First-principles data

At the rev-vdW-DF2 level, a two-dimensional structure of Pb4 S1 Se2 Te1 (space group #8) (2 monolayers) (remark: doubtful) shows an ionization energy of 4.6 eV.